Simulation summary

Crystal; Symmetry; Theory; Real-space period of the spiral magnetic order using the generalised Bloch theorem [Å]
MnHfN2; P3m1, no. 156; LDA+U, by the generalised Bloch theorem; 5.0